Computed values

PBEsol+DMFT gives rhombohedral MoB₂ a maximum long-time d-shell magnetic moment in the paramagnetic phase of 0.095 μB and a maximum instantaneous local moment of a d shell of 1.721 μB.
MEAM (force field) gives a (110)-oriented surface of tetragonal Mn-Co-Ni compound Mn₄Co₃Ni [P4/mmm] (film thickness 8.0 Å) a specific surface energy of 1.50 J m⁻².
HISS+SOC gives tetragonal CaGa₂SiN₄ [I4̄2m] an electron effective mass m* of 0.27 m_0.
HSE06+D3 predicts that a sheet of NbOBr2 [C2] (2 layers) has an E_vac − E_CBM of 4.45 eV.
PBEsol+DMFT gives a neutral Pt monovacancy in tetragonal Cr-Mn-Pt compound CrMn₂Pt [P4/mmm] (periodic cell with 32 atoms) a maximum long-time d-shell magnetic moment in the paramagnetic phase of 4.101 μB and a maximum instantaneous local moment of a d shell of 4.232 μB.
TPSS gives In substituting for Si in Si2N2O [Cmc21] (1 in 16) (remark: doubtful: it includes the strain energy of another functional's geometry) a ΔE_sub of 6.29 eV.
PBEsol predicts that Ca3PCl3 [Pm-3m] has a bulk modulus K of 44 GPa.
r2SCAN gives a 2D form of triclinic PtTeCl₂ [P1̄] (4 monolayers) a VBM depth below vacuum of 7.02 eV.